Computed values

Task: estimate the r2SCAN meta-GGA result for an O atom (bonded to 2 In and 1 Zn; 3.11 Å from the defect) at an O vacancy holding one H (charge +1; as H on metal; the missing O was bonded to 2 In and 1 Zn; nearest metals Zn at 1.9 Å, In at 2.1 Å, In at 2.3 Å, Ga at 3.2 Å and Ga at 3.3 Å) in a-InGaZnO₄ obtained at a quenching rate of 270 K ps⁻¹ (remark: not checked against measurements; a learned potential made the glass; without the cell's charged background, about 0.2 eV higher per unit of positive charge; with the core hole its sign may differ).
Answer: O 1s binding energy shift in the initial-state approximation, relative to the O mean in the pristine film -0.32 eV and change in the atom's initial-state O 1s binding energy on introducing the defect 0.18 eV

Task: estimate the PBEsol on HSE06 geometries result for a substitutional magnesium impurity at the silicon site next to a substitutional nitrogen impurity at the oxygen site (Mg_Si–N_O) in α-quartz silica in P3₂21 (charge -1, spin 1, about C1 symmetry, nucleus: N with 1 Si at 1.76 Å and 1 Mg at 2.12 Å, part of the defect and with the most spin).
Answer: isotropic part of the nitrogen-14 hyperfine tensor 13.0 MHz, dipolar hyperfine coupling T of ¹⁴N (A∥ = A_iso + 2T) -20.1 MHz, quadrupolar coupling constant CQ for nitrogen-14 -5.05 MHz and Voronoi spin population of the atom 1.694 electrons